An O atom (bonded to 1 In, 1 Ga and 1 Zn; 2.56 Å from the defect) at an O vacancy (charge +2; the missing O was bonded to 2 In and 1 Zn; nearest metals In at 2.1 Å, In at 2.4 Å, Zn at 2.7 Å, Ga at 3.1 Å and Zn at 3.4 Å) in amorphous In-Ga-Zn-O (In:Ga:Zn = 2:1:2) was studied in r2SCAN (remark: not checked against measurements; a learned potential made the glass; without the cell's charged background, about 0.2 eV higher per unit of positive charge; with the core hole its sign may differ), where its O 1s XPS binding energy shift (initial-state approximation) referenced to the mean of all O sites in the defect-free film equals 0.05 eV and its initial-state chemical shift of the O 1s XPS binding energy from the same atom's defect-free value equals 0.39 eV.
Within ωB97M-V//ωB97X-D3(BJ), the gas-phase dissociation GeH3(NEt2)⁺ → GeH2(NEt2)⁺ + H (remark: not checked against measurements) is found to have an E_diss at 0 K of 2.12 eV.
Within ωB97X-D3(BJ), the transition state of the gas-phase reaction Si(CH3)3(N(CH3)2) + Si(OH)(NH2)3 → Si(CH3)3(OSi(NH2)3) + HN(CH3)2 (singlet path; second reactant: a molecular model of a silanol on nitride; surface modeled: silicon nitride) is found to have an incipient H–N bond distance of 1.07 angstrom and a MBO of the forming H–N bond of 0.77.
Within r2SCAN, a freestanding (10-10) thin film (t = 1.12 nm) of MoP (molybdenum phosphide) [#187] (8 atomic planes, asymmetric terminations, P-terminated upper surface with an ordered array of 9.7 H adatoms per nm², 300 K, current parallel to [0001]) (remark: not checked against measurements) is found to have a ballistic conductance per width G/W at -0.2 eV relative to the Fermi level of 9.30 G₀/nm, a ballistic conductance per width G/W at -0.1 eV relative to the Fermi level of 6.97 G₀/nm, a ballistic conductance per width G/W at +0.1 eV relative to the Fermi level of 6.91 G₀/nm and a ballistic conductance per width G/W at +0.2 eV relative to the Fermi level of 7.74 G₀/nm.
A Ti atom occupying an Al lattice site in CuAu-ordered AlGaAs2 [#115] (ordered alloy, elemental reference states for all atomic chemical potentials) was studied in HSE06 (remark: a hybrid suits this metal reservoir poorly; not checked against measurements), where its formation energy with the Fermi level at midgap equals 0.64 eV, its favored charge state for the Fermi level at the gap center equals 0.00 e, its energy of formation for net charge +1 with the electron chemical potential at the VBM equals 0.16 eV, its energy of formation for net charge 0 with the electron chemical potential at the VBM equals 0.64 eV and its energy of formation for net charge -1 with the electron chemical potential at the VBM equals 2.09 eV.
Within scalar-relativistic r2SCAN, a free pair of neutral potassium and bromine atoms (best candidate found for the electronic ground state) is found to have an energy gap between the two lowest electronic configurations found at 0.45 Å of 0.18 eV, an energy gap between the two lowest electronic configurations found at 0.5 Å of 0.04 eV, an energy gap between the two lowest electronic configurations found at 0.6 Å of 0.04 eV, an energy gap between the two lowest electronic configurations found at 0.7 Å of 0.93 eV, an energy gap between the two lowest electronic configurations found at 0.8 Å of 0.80 eV and an energy gap between the two lowest electronic configurations found at 0.9 Å of 0.65 eV.
Within LAK on r2SCAN geometries, a Ga atom (bonded to 5 O at 1.85 to 2.03 Å) in amorphous In-Ga-Zn oxide (In:Ga:Zn = 2:2:1) (defect-free, quenched sample 7) (remark: such values missed their lab check; a learned potential made the glass) is found to have a ⁷¹Ga C_Q of 14.7 MHz.
Within TASK on r2SCAN geometries, 3C-SiC (F-43m) at a substitutional Sb doping level of 4.5×10²⁰/cm³ (0.926% of C sites) (neutral dopants in a periodic supercell, undoped r2SCAN lattice parameters, without SOC) (remark: the same calculation in HSE06 missed its lab check) is found to have an εF − εv of 2.028 eV, an electron effective mass from the plasma frequency of 0.307 m₀ and an unscreened free-carrier plasma energy of 1.42 eV.